compound & case & method & remark & log10(s$_r$) at 300 °C, with s$_r$ the reactive sticking coefficient without blocking by the layer \\
\hline
reaction Co(iPr-amd)2* → Co(iPr-amd)* + iPr-amd* on Co/Si-terminated CoSi(100) precovered with 10.2 H per nm² & 1.56 nm² cell, iPr-amd: N,N'-diisopropylacetamidinate & harmonic transition-state theory on RPBE//rev-vdW-DF2 & only an estimate, as no saddle converged; may be too fast, as any rise to the separated fragments isn't counted; may be bound too weakly, as this method favours another spin & -31.1 \\